Compound; Space group; Theory; Remark; Calculated band gap [eV]
aragonite-type lanthanum borate; -; HSE06 hybrid DFT; -; 6.67
Ba₇SrBi₄Al₄O₂₄; No. 215; HSE06 hybrid DFT; -; 1.27
Be₂B₂O₅; No. 33; DD-r2SCANH; -; 12.05
SiB₂O₅; No. 20; HSE06 hybrid DFT; -; 7.57
La₂ZrSe₅; No. 62; HSE06 hybrid DFT; -; 1.41
Ba₃LaAlTiO₈; No. 7; HSE06 hybrid DFT; -; 5.51
La₂Sc₂TeSe₅; No. 38; HSE06 hybrid DFT; -; 0.64
Cs₂Cu₂SiTe₄; No. 72; HSE06 hybrid DFT; -; 1.87
RaThHg₂Pb₂; No. 187; r2SCAN meta-GGA; -; 0.00
ScNb3O6; P6322; HSE06 hybrid DFT; -; 1.91
Sm₂GeO₅; No. 15; HSE06 hybrid DFT; 4f levels left out; 5.71
L12 TaCo3; Pm-3m; r2SCAN meta-GGA; -; 0.00
Ti4Nb5Re; P4/m; r2SCAN meta-GGA; -; 0.00
CsPr2LuRe2O12; R-3; r2SCAN0; 4f levels left out; 5.30
Pb₃InTe₄; No. 225; HSE06 hybrid DFT; -; 0.23
phosphorus trifluoride; No. 8; HSE06 hybrid DFT; -; 7.33
La₂NiS; No. 63; r2SCAN meta-GGA; -; 0.00
LiZrPtIn; No. 216; r2SCAN meta-GGA; -; 1.24
PbGa₂O₅; No. 15; HSE06 hybrid DFT; -; 2.39
Pd5Ga4O16; C2/m; HSE06 hybrid DFT; -; 3.08
ordered Mg₀.₅Cd₀.₅Sb₂; No. 22; HSE06 hybrid DFT; -; 1.05
Y₂NF₃; No. 115; DD-RSH-CAM with spin-orbit coupling; -; 4.97
K2Cu3S2Br; R-3m; an optimally tuned hybrid with spin-orbit coupling; -; 3.15
PbTi₂SnW₂O₁₂; No. 7; G0W0 with spin-orbit coupling; -; 3.11